Interstitial phosphorus in Ni (Fm-3m, no. 225) (FM, lowest-energy site, P coordinated by 6 Ni) was studied in RPBE, where its lowest of the three local vibrational mode energies of P (host atoms fixed) equals 53 meV, its ħω_2 of P in the frozen host (ω_1 ≤ ω_2 ≤ ω_3) equals 53 meV and its highest vibrational mode energy ħω of P (host atoms fixed) equals 53 meV.